Calculated properties

| Crystal | Space group | Method | Computed widest gap near the Fermi level [eV] | Computed gap between filled and empty levels [eV] |
|---|---|---|---|---|
| ordered In0.25Ga0.5Al0.25As | R3m | HSEsol | 0.679 | 0.679 |